Calculated properties

formula  system  functional  formation energy with Fermi level at valence band top (charge +2) [eV]  formation energy with Fermi level at valence band top (charge +1) [eV]  formation energy with Fermi level at valence band top (charge 0) [eV]  formation energy with Fermi level at valence band top (charge -1) [eV]
fibrous red elemental phosphorus  P self-interstitial (P(i)), in the growth regime where the defect forms most readily  r2SCAN+rVV10 with HSE06 band edges  0.55  0.18  1.28  2.40